DFT results

V₂Pd₃Zn (P4/mmm)
functional: PET-OMat-S (machine-learned potential)
compression modulus: 172 GPa

VNi₃ (P6₃/mmc)
functional: PET-OMat-S (machine-learned potential)
compression modulus: 209 GPa

Ti₄CoZn₃ (P4/mmm)
functional: PET-OMat-S (machine-learned potential)
compression modulus: 120 GPa

TlPtF₃ (Pm-3m)
functional: MACE-MPA-0 (machine-learned potential)
compression modulus: 79 GPa

Hf₄NbN₄ (I4/m)
functional: HSE06 hybrid DFT
compression modulus: 259 GPa

CsK₂I₃ (P-3m1)
functional: AM05
compression modulus: 9 GPa

Zr4N4BrClI2 (Aem2)
functional: PET-OMat-S+D3(BJ) (machine-learned potential)
compression modulus: 36 GPa

Fe₂PtCu₂Ni₂ (C2/m)
functional: MACE-MPA-0 (machine-learned potential)
compression modulus: 172 GPa

TeAsI (C2/m)
functional: PET-MAD-S 1.6+D3(BJ) (machine-learned potential)
compression modulus: 20 GPa

Fe₂CoB₂ (Immm)
functional: SevenNet-0 (machine-learned potential)
compression modulus: 269 GPa

HfMnIrGe (F-43m), on the lattice of TiMnIrGe
functional: DFT (PBEsol)
compression modulus: 339 GPa

SrPdSb3 (I4mm)
functional: PET-OMat-S (machine-learned potential)
compression modulus: 59 GPa

Ni₁₂SnSi₃ (P4/mmm)
functional: DFT (PBEsol)
compression modulus: 225 GPa

NbO2 (I41/amd)
functional: HSE06 hybrid DFT
compression modulus: 213 GPa
expt.: NbO2 (I41/a): bulk modulus 235 GPa

PdAu₄ (Immm)
functional: DFT (PBEsol)
compression modulus: 181 GPa

MgBeMn₂Te₄ (R3m)
functional: MACE-MPA-0 (machine-learned potential)
remark: not the ground state
compression modulus: 39 GPa

Ni₃Pt₅Si₄ (C2)
functional: PET-OMat-S (machine-learned potential)
compression modulus: 182 GPa

AgAlIBr₃ (P1)
functional: PET-MAD-S 1.6 (machine-learned potential)
compression modulus: 8 GPa

Ti₂N₂Se (P-3m1), fixed Ti₂N₂S cell
functional: DFT (PBEsol)
compression modulus: 215 GPa

Sc₃Ti₅C₈ (R-3m)
functional: PET-OMat-S (machine-learned potential)
compression modulus: 202 GPa

ScAgS₂ (P3m1)
functional: HSE06 hybrid DFT
compression modulus: 71 GPa

ReNi₅Al (P4/mmm), fixed MnNi₅Al cell
functional: DFT (PBEsol)
compression modulus: 218 GPa

Ta₂Nb₄As₃P₃ (Cm)
functional: PET-OMAD-S (machine-learned potential)
compression modulus: 174 GPa

MoWFe₂As₄ (Pm)
functional: PET-OMat-S (machine-learned potential)
compression modulus: 142 GPa

Au7Cu (Fmmm)
functional: EAM (force field)
compression modulus: 165 GPa

TiMnCoSn (F-43m)
functional: HISS
compression modulus: 211 GPa

copper(I) tetrabromoaluminate (CuAlBr₄) (I-4)
functional: DFT (PBEsol)
compression modulus: 9 GPa

TaCoIr (P6₃/mmc)
functional: MACE-MPA-0 (machine-learned potential)
compression modulus: 320 GPa

Sc₂CoAl (P4/mmm)
functional: r2SCAN meta-GGA
compression modulus: 85 GPa

TiMnIrPd (P42/mmc)
functional: DFT (PBEsol)
compression modulus: 180 GPa

Ca₂CdO₃ (Immm)
functional: DFT (PBEsol)
compression modulus: 123 GPa

HfPbO₄ (Cmmm)
functional: r2SCAN meta-GGA
compression modulus: 185 GPa